First-principles data

Calculations on the reaction [La(H3SiO4)(H2O)7]²⁺ ⇌ [La(H3SiO4)(OH)(H2O)6]⁺ + H⁺ in aqueous solution (ligand, in any protonation state: silicate) with r2SCAN-D4/SMD//B3LYP-D4 with no outer waters and a literature proton hydration energy (remark: the same calculation in ωB97M-V/SMD missed its lab check; the method's mean absolute error on like measurements is 4.0 log units) yield an ionisation constant pKa at 25 °C of 9.9.

With PBE0-D3(BJ)/SMD//B3LYP-D4 with no outer waters and a literature proton hydration energy, we obtain for [Zn(C2H7O7P2)(H2O)4]⁺(aq) = [Zn(C2H6O7P2)(H2O)4](aq) + H⁺(aq) (ligand, in any protonation state: 1-hydroxyethane-1,1-diphosphonate) (remark: the same calculation in ωB97M-V/SMD missed its lab check; the method's mean absolute error on like measurements is 4.1 log units) an ionisation constant pKa at 25 °C of -1.7.

Calculations on the aqueous-phase deprotonation [Zr(C4H4O6)(H2O)6]²⁺ → [Zr(C4H4O6)(OH)(H2O)4]⁺ + H⁺ + H2O (ligand, in any protonation state: L-tartrate) with ωB97M-V/C-PCM//B3LYP-D4 with no outer waters and a literature proton hydration energy (remark: the same calculation in ωB97M-V/SMD missed its lab check) yield an ionisation constant pKa at 25 °C of -5.8.

With PBE0-D3(BJ)/SMD//B3LYP-D4 with no outer waters and a literature proton hydration energy, we obtain for the acid dissociation [Cd(SO4)(H2O)5] ⇌ [Cd(SO4)(OH)(H2O)3]⁻ + H2O + H⁺ in aqueous solution (ligand, in any protonation state: sulfate) (remark: the same calculation in ωB97M-V/SMD missed its lab check; the method's mean absolute error on like measurements is 4.1 log units) an ionisation constant pKa at 25 °C of 12.4.

With PBE0-D3(BJ)/SMD//B3LYP-D4 with no outer waters and a literature proton hydration energy, we obtain for the aqueous equilibrium [Ca(C2H5O7P2)(H2O)6]⁻ ⇌ [Ca(C2H4O7P2)(H2O)5]²⁻ + H2O + H⁺ (ligand, in any protonation state: 1-hydroxyethane-1,1-diphosphonate) (remark: the same calculation in ωB97M-V/SMD missed its lab check; the method's mean absolute error on like measurements is 4.1 log units) an ionisation constant pKa at 25 °C of 11.7.

With r2SCAN-D4/SMD//B3LYP-D4 with 12 explicit outer waters, we obtain for [Cd(HSO4)(H2O)5]⁺(aq) = [Cd(SO4)(H2O)5](aq) + H⁺(aq) (ligand, in any protonation state: sulfate) (remark: the same calculation in ωB97M-V/SMD missed its lab check; the method's mean absolute error on like measurements is 2.6 log units) an ionisation constant pKa at 25 °C of -2.8.

With r2SCAN-D4/SMD//B3LYP-D4 with 12 explicit outer waters, we obtain for the aqueous-phase deprotonation [Co(C3H4N2)2(H2O)4]²⁺ → [Co(C3H4N2)2(OH)(H2O)2]⁺ + H⁺ + H2O (ligand, in any protonation state: imidazole) (remark: the same calculation in ωB97M-V/SMD missed its lab check; the method's mean absolute error on like measurements is 2.6 log units) an ionisation constant pKa at 25 °C of 5.8.

With PBE0-D3(BJ)/SMD//B3LYP-D4 with 12 explicit outer waters, we obtain for [Mn(C2H4NO2)(H2O)4]⁺(aq) = [Mn(C2H4NO2)(OH)(H2O)3](aq) + H⁺(aq) (ligand, in any protonation state: glycinate) (remark: the same calculation in ωB97M-V/SMD missed its lab check; the method's mean absolute error on like measurements is 2.2 log units) an ionisation constant pKa at 25 °C of 8.0.

Calculations on the reaction [Ta(C2O4)(OH)4]⁻(aq) ⇌ [TaO(C2O4)(OH)3]²⁻(aq) + H⁺(aq) (ligand, in any protonation state: oxalate) with DLPNO-CCSD(T)/CBS//B3LYP-D4 plus ωB97M-V/SMD solvation with no outer waters and a literature proton hydration energy (remark: the same calculation in ωB97M-V/SMD missed its lab check; the method's mean absolute error on like measurements is 4.4 log units) yield an ionisation constant pKa at 25 °C of 5.2.

With LC-ωPBE-D3(BJ)/SMD//B3LYP-D4 with no outer waters and a literature proton hydration energy, we obtain for [Pb(H2PO4)(H2O)4]⁺(aq) = [Pb(HPO4)(H2O)4](aq) + H⁺(aq) (ligand, in any protonation state: phosphate) (remark: the same calculation in ωB97M-V/SMD missed its lab check; the method's mean absolute error on like measurements is 4.1 log units) an ionisation constant pKa at 25 °C of 5.9.

With LC-ωPBE-D3(BJ)/SMD//B3LYP-D4 with no outer waters and a literature proton hydration energy, we obtain for [Sc(NH2OH)(H2O)6]³⁺(aq) ⇌ [Sc(NH2O)(H2O)5]²⁺(aq) + H2O(aq) + H⁺(aq) (ligand, in any protonation state: hydroxylamine) (remark: the same calculation in ωB97M-V/SMD missed its lab check; the method's mean absolute error on like measurements is 4.1 log units) an ionisation constant pKa at 25 °C of -2.1.

With PBE0-D3(BJ)/SMD//B3LYP-D4 with no outer waters and a literature proton hydration energy, we obtain for the aqueous equilibrium [Zr(C2H3O2)(OH)(H2O)5]²⁺ + H2O ⇌ [Zr(C2H3O2)(OH)2(H2O)5]⁺ + H⁺ (ligand, in any protonation state: acetate) (remark: the same calculation in ωB97M-V/SMD missed its lab check; the method's mean absolute error on like measurements is 4.1 log units) an ionisation constant pKa at 25 °C of 4.1.